Simulation summary

Within HSE06, a missing O atom with F added near the Al$_{2}$O$_{3}$/4H-SiC(0001) interface (0.8 Å from interface 1 on the amorphous Al$_{2}$O$_{3}$ side, Si-face (0001) 4H-SiC/Al$_{2}$O$_{3}$ interface) (remark: one site in one model; includes a wider rearrangement of the stack; not checked against measurements) is found to have a binding energy (positive if bound) relative to interstitial F 2.8 Å into the amorphous Al2O3 (Fermi level at mid-gap of 4H-SiC) of 1.74 eV and a binding energy (positive if bound) relative to interstitial F 2.8 Å into the amorphous Al2O3 (Fermi level at the CBM of 4H-SiC) of -1.02 eV.